Simulation summary

r2SCAN+rVV10 gives U2O3Cl4 (C2/m) a V/N of 23.0 Å3/atom.

r²SCAN predicts that TiNi2Ru (P4/mmm) has a V/N of 12.4 Å3/atom.